Computed values

HISS predicts that a Ga dangling bond with three N back-bonds plus an added O atom near the interface between SiO2 and the polar faces of Al0.25Ga0.75N (0.6 Å into the Al0.25Ga0.75N from interface 1, the metal face, (0001), of Al0.25Ga0.75N against SiO2) (remark: one site in one model; a lower structure may be missing; the passivant also bonds to other atoms; the passivant doesn't stay bonded at the defect; the defect moves or rebonds away from this site; the same calculation in HSE06 missed its lab check) has a thermodynamic charge transition level ε(+1/-1) referenced to the Al0.25Ga0.75N valence band maximum of 1.80 eV.
DFT-r2SCAN predicts that nitrogen vacancy near the interface of (0001)-oriented Al0.25Ga0.75N with Al2O3 (0.9 Å into the Al0.25Ga0.75N from interface 2, the N face, (000-1), of Al0.25Ga0.75N against Al2O3, at a site bonded to 1 Al + 3 Ga) (remark: one site in one model; the defect moves or rebonds away from this site; includes a wider rearrangement of the stack; not converged with the cell's size; the same calculation in HSE06 missed its lab check) has a thermodynamic charge transition level ε(+3/+1) referenced to the Al0.25Ga0.75N valence band maximum of 0.58 eV.